Calculated properties

crystal & space group & theory & volume [Å³ per atom] \\
\hline
In2GaAlS6 & R3 & DFT-PBEsol & 19.6 \\
Sn4SiGe3O16 & Pmm2 & DFT-PBE & 11.0 \\
Al$_9$Nb$_2$TaTi$_4$ & Pmmm, No. 47 & MACE-MPA-0 (machine-learned potential) & 16.2 \\
AlZnScO$_4$ & Imma, No. 74 & SevenNet-l3i5 (machine-learned potential) & 11.0 \\